DFT results

crystal & space group & case & method & remark & result \\
\hline
zinc-blende InAs & F-43m & Cr on In's site, with the pure elements as reservoirs & HSE06 hybrid DFT & a hybrid suits this metal reservoir poorly; not checked against measurements & defect formation energy E^f for a mid-gap Fermi level 1.25 eV; lowest-formation-energy charge state at midgap 0.00 e; defect formation energy of the +1 charge state for E$_{F}$ at the valence band edge 1.23 eV; defect formation energy of the 0 charge state for E$_{F}$ at the valence band edge 1.25 eV \\
cubic Sc$_{2}$O$_{3}$ & - & Ge incorporated on the Sc sublattice, 8a site, 6-fold coordinated by O, average neighbour distance 2.12 Å, with elemental reservoirs & HSE06 hybrid DFT & a hybrid suits this metal reservoir poorly; not checked against measurements & defect formation energy E^f for a mid-gap Fermi level 5.58 eV; lowest-formation-energy charge state at midgap 1 e; defect formation energy of the +1 charge state for E$_{F}$ at the valence band edge 2.72 eV; defect formation energy of the -1 charge state for E$_{F}$ at the valence band edge 11.13 eV \\
ZnInGaO4 & R3m & interstitial K, with the pure elements as reservoirs & r2SCAN with HSE06 band edges & a lower state may be missing; not checked against measurements & defect formation energy E^f for a mid-gap Fermi level 1.79 eV; lowest-formation-energy charge state at midgap 1 e \\
2H-MoTe$_{2}$ & - & Si incorporated on the Mo sublattice, μ$_{i}$ = μ$_{i}$(pure element) for every species & r2SCAN+rVV10 with HSE06 band edges & not checked against measurements & defect formation energy E^f for a mid-gap Fermi level 2.84 eV; lowest-formation-energy charge state at midgap 0.00 e \\
zinc blende SiC & - & Cu incorporated on the C sublattice, μ$_{i}$ = μ$_{i}$(pure element) for every species & rev-vdW-DF2 with HSE06 band edges & not checked against measurements & defect formation energy E^f for a mid-gap Fermi level 5.32 eV; lowest-formation-energy charge state at midgap 2 e \\
ordered PbZr$_{0.5}$Ti$_{0.5}$O$_{3}$ & #160 & S incorporated on the O sublattice, Wyckoff position 9b, coordinated by 1 Ti and 1 Zr at 2.05 Å on average, elemental reservoirs & rev-vdW-DF2 with HSE06 band edges & not checked against measurements & defect formation energy E^f for a mid-gap Fermi level 3.40 eV; lowest-formation-energy charge state at midgap 0.00 e \\
YAG (Al$_{5}$Y$_{3}$O$_{12}$) & #230 & P incorporated on the Al sublattice, 24d site, coordinated by 4 O at 1.77 Å on average, elemental reservoirs & r2SCAN with HSE06 band edges & not checked against measurements & defect formation energy E^f for a mid-gap Fermi level 2.00 eV; lowest-formation-energy charge state at midgap 2 e \\
2H-WSe2 & P63/mmc & I on Se's site, with the pure elements as reservoirs & rev-vdW-DF2 with HSE06 band edges & not checked against measurements & defect formation energy E^f for a mid-gap Fermi level 1.86 eV; lowest-formation-energy charge state at midgap 1 e \\
ordered Ge$_{0.25}$Si$_{0.75}$ & #115 & Cu incorporated on the Si sublattice, at the 2g position of the ordered alloy, a site surrounded by 2 Si and 2 Ge atoms at 2.38 Å on average, with chemical potentials set to their elemental values & r2SCAN with HSE06 band edges & not checked against measurements & defect formation energy E^f for a mid-gap Fermi level 2.29 eV; lowest-formation-energy charge state at midgap -1 e \\
MgO & Fm-3m & Rh on Mg's site, with the pure elements as reservoirs & r2SCAN with HSE06 band edges & not checked against measurements & defect formation energy E^f for a mid-gap Fermi level 5.30 eV; lowest-formation-energy charge state at midgap 1 e \\
zinc blende ZnSe & #216 & Co incorporated on the Zn sublattice, μ$_{i}$ = μ$_{i}$(pure element) for every species & HSE06 hybrid DFT & a hybrid suits this metal reservoir poorly; not checked against measurements & defect formation energy E^f for a mid-gap Fermi level 0.18 eV; lowest-formation-energy charge state at midgap 0.00 e; defect formation energy of the 0 charge state for E$_{F}$ at the valence band edge 0.18 eV \\
ordered ZnSe$_{0.25}$S$_{0.75}$ & #215 & As incorporated on the Se sublattice, ordered alloy, chemical potentials referenced to the elemental phases & rev-vdW-DF2 with HSE06 band edges & not checked against measurements & defect formation energy E^f for a mid-gap Fermi level 1.77 eV; lowest-formation-energy charge state at midgap -1 e \\
zinc blende GaSb & #216 & Cl interstitial, μ$_{i}$ = μ$_{i}$(pure element) for every species & rev-vdW-DF2 with HSE06 band edges & an unsure finite-size correction; a lower state may be missing; not converged with the cell's size; not checked against measurements & defect formation energy E^f for a mid-gap Fermi level 0.73 eV; lowest-formation-energy charge state at midgap 1 e \\
zinc blende ZnTe & - & P incorporated on the Zn sublattice, μ$_{i}$ = μ$_{i}$(pure element) for every species & HSE06 hybrid DFT & not checked against measurements & defect formation energy E^f for a mid-gap Fermi level 3.62 eV; lowest-formation-energy charge state at midgap 0.00 e; defect formation energy of the +1 charge state for E$_{F}$ at the valence band edge 2.48 eV; defect formation energy of the 0 charge state for E$_{F}$ at the valence band edge 3.62 eV; defect formation energy of the -1 charge state for E$_{F}$ at the valence band edge 5.24 eV; defect formation energy of the -2 charge state for E$_{F}$ at the valence band edge 7.09 eV \\
α-quartz SiO$_{2}$ & #154 & As incorporated on the O sublattice, μ$_{i}$ = μ$_{i}$(pure element) for every species & rev-vdW-DF2 with HSE06 band edges & not converged with the cell's size; not checked against measurements & defect formation energy E^f for a mid-gap Fermi level 6.87 eV; lowest-formation-energy charge state at midgap 0.00 e \\
rutile TiO$_{2}$ & - & Cr interstitial, μ$_{i}$ = μ$_{i}$(pure element) for every species & HSE06 hybrid DFT & a lower state may be missing; a hybrid suits this metal reservoir poorly; not checked against measurements & defect formation energy E^f for a mid-gap Fermi level -4.06 eV; lowest-formation-energy charge state at midgap 3 e; defect formation energy of the +4 charge state for E$_{F}$ at the valence band edge -10.40 eV; defect formation energy of the +3 charge state for E$_{F}$ at the valence band edge -9.17 eV; defect formation energy of the +1 charge state for E$_{F}$ at the valence band edge -2.68 eV; defect formation energy of the 0 charge state for E$_{F}$ at the valence band edge 0.61 eV \\